Computed values

Q: What does HSE06@PBE give for Cd$_4$S$_3$Se (P$\bar{4}$3m) (+1% uniaxial strain parallel to [110])?
A: The calculated bandgap energy is 1.66 eV.

Q: What does DFT-PBEsol give for L10 NiFe (+1% uniaxial strain parallel to [001])?
A: The calculated bandgap energy is 0.00 eV.

Task: estimate the DFT-PBEsol result for Al$_5$P$_4$As (Imm2) (-3% axial strain along [100] at fixed cross-section).
Answer: calculated bandgap energy 1.00 eV

Q: What does HSEsol give for ScGaN2 (P3m1) (+4.5% biaxial strain in the (11-20) plane, other dimensions held)?
A: The calculated bandgap energy is 2.76 eV.

Q: What does PBE+D3(BJ) give for AgInCl₄ (C2/m, monoclinic) (-1.5% (100) biaxial strain)?
A: The calculated bandgap energy is 1.83 eV.

Task: estimate the HSE06@PBE result for NaMgHBr$_2$ (Pmmm) (1 GPa).
Answer: calculated bandgap energy 4.85 eV

Task: estimate the PBE0@PBE result for InAlPAs (P3m1).
Answer: calculated bandgap energy 2.62 eV

Task: estimate the B3PW91 result for CaC$_2$-I (I4/mmm).
Answer: calculated bandgap energy 3.04 eV